First-principles data

crystal & symmetry & case & functional & remark & result \\
\hline
one F atom on free-standing graphene with a single C vacancy & - & - & HSE06-D3(BJ) on r2SCAN+rVV10 geometries & r2SCAN+rVV10 missed the one such barrier measured; partly strain, at r2SCAN+rVV10's lattice constant & ΔE$_{TS}$ (permeation, pristine-sheet adatom reference) -0.35 eV \\
post-reaction complex of the ligand exchange Ta(CH$_{3}$O)$_{5}$ + SiH$_{2}$Cl$_{2}$ → Ta(CH$_{3}$O)$_{4}$Cl + SiH$_{2}$ClOCH$_{3}$ in the gas phase & - & S = 0 & ωB97X-D3(BJ) & - & relative entropy at 298 K and 1 bar (vs. separated reactants) -203.6 J/(mol K); O···Si separation in the additional bonding contact between the reactants 1.92 Å; Mayer bond order for the additional inter-reactant O-Si bond 0.51; Hirshfeld group charge Q of the atoms originating from the first reactant 0.32 e \\
hydroxylated α-Al2O3(0001), with 15.3 bridging OH per nm² & - & surface O atom (bonded to H and 2 Al, and to W of the adsorbate; donating 2 H bonds to O; level with the adsorbate-free surface's top heavy atom; one of 2 alike) beside the adsorbed product of the step O-H* + W(NtBu)2(NMe2)2 → O-W(NtBu)2(NMe2)* + HNMe2, coverage 0.73 per nm² & HSE06 ΔSCF on r2SCAN+rVV10 geometries & its lab check passed, but had no case like this; the product may have lower forms & O 1s core ionization energy (relative to the vacuum level of the surface with no adsorbate, calibrated using one experimental peak) 535.47 eV; O 1s CLS relative to the substrate component 1.32 eV \\
LiNbO3-type lithium tantalate & - & W interstitial defect (W$_\text{i}$) & HSE & a lower state may be missing; spin-orbit coupling matters here, and is left out; less sure for a partly filled d or f shell; the host's gap is unsure; the guest may have taken a host atom's site; this method missed its lab check & (+2/0) charge transition level above the VBM 4.41 eV; (+2/0) charge transition level below the CBM 1.02 eV \\
the reaction HCOOH* → HCO* + OH* on Rh(111) precovered with 1.3 acac per nm² & - & 1.57 nm² cell, acac: acetylacetonate & optB88-vdW//rev-vdW-DF2 & the same calculation in rev-vdW-DF2 missed its lab check on clean surfaces' barriers; the barrier may be too high, as the path starts above the reactants' lowest state; any barrier to entering the layer is left out & energy of the activated complex relative to the reactant in the gas phase -0.32 eV \\
amorphous multicomponent oxide with In, Ga and Zn cations in a mole ratio of 1:3:2 & - & Ga atom (neighbours O at 1.86, 1.88, 1.88 and 1.94 Å; nearest metal Ga at 3.04 Å; 3.99 Å from the defect) at an O vacancy with one H 3.6 Å away (charge 0; as H on metal; the missing O was bonded to 1 Ga and 3 Zn; the metals nearest to the vacant site are Zn at 1.4 Å, Ga at 1.8 Å, Ga at 3.2 Å, Zn at 3.4 Å and Ga at 3.6 Å) & r²SCAN & not checked against measurements; a learned potential made the glass; this method's Ga and In couplings were 30 to 70% too small in two measured radicals; the isotropic part lacks core polarization; this form is never the stable one in HSE06 & isotropic hyperfine parameter for ⁶⁹Ga 50.7 MHz; ⁶⁹Ga hyperfine tensor principal component with the smallest absolute value 48.7 MHz; principal ⁶⁹Ga hyperfine coupling constant of intermediate magnitude 49.2 MHz; ⁶⁹Ga hyperfine coupling A$_{zz}$ (largest-magnitude principal value) 54.0 MHz \\
orthorhombic Sb2Se3 & Pnma & B on Se's site, on the 4c site with 5 Sb neighbours at a mean 3.00 Å, with the pure elements as reservoirs & r2SCAN+rVV10 with HSE06 band edges & not checked against measurements & E$_{form}$ (E$_{F}$ at midgap) 2.02 eV; defect charge state q (E$_{F}$ at midgap) 3 e \\
amorphous In-Zn mixed oxide with a molar In-to-Zn ratio of 2:1 & - & O atom (bonded to 3 In and 1 Zn; 3.12 Å from the defect) at an O vacancy holding one H (charge +1; as H on metal; the missing O was bonded to 3 In and 1 Zn; nearest metals In at 2.1 Å, In at 2.2 Å, In at 2.5 Å, Zn at 2.7 Å and In at 3.6 Å) & r²SCAN & such values missed their lab check; a learned potential made the glass; includes a lasting rearrangement of the glass & ¹⁷O QCC (C_Q) -1.39 MHz; η$_{Q}$ 0.84 \\
MoO2F2 adsorbed on Mo(110) precovered with 23.2 B per nm² & - & 1.12 nm² cell & rev-vdW-DF2 & - & shortest Mo-B distance (adsorbate Mo, surface B) 2.43 Å; shortest O-B distance (adsorbate O, surface B) 1.35 Å; r$_{max}$(Mo–O), adsorbate-internal bonds 1.91 Å \\
HCO adsorbed on Ru(10-15) precovered with 1.2 dmpd per nm² & - & 1.69 nm² cell, dmpd: 2,4-dimethylpentadienyl & rev-vdW-DF2 & - & shortest C-Ru distance (adsorbate C, surface Ru) 2.08 Å; shortest H-Ru distance (adsorbate H, surface Ru) 1.87 Å; shortest O-Ru distance (adsorbate O, surface Ru) 2.15 Å; d_C–H of the adsorbed species 1.21 Å; d_C–O of the adsorbed species 1.37 Å \\
the reaction SiH2I2* → SiH2I* + I* on Co/Si-terminated CoSi(100) precovered with 20.5 Co per nm² & - & 1.17 nm² cell & rev-vdW-DF2 & this method missed its lab check on clean surfaces' barriers; an adsorbed state may be short-lived; further bonds break past the saddle & reverse reaction barrier with respect to separately adsorbed products 2.64 eV \\
amorphous InGaZnO4 with 6.9 OH per nm² & - & band of the bend of OH bonded to Ga and In (one mode per cell) at the reacting site before the step O-H* + ZnEt2 → O-ZnEt* + C2H6, 1.2 nm² cell & GGA-PBEsol & not checked against measurements; one small patch, and a learned potential made the glass & IR intensity per cell from the dynamic dipole normal to the surface 6.7 km/mol \\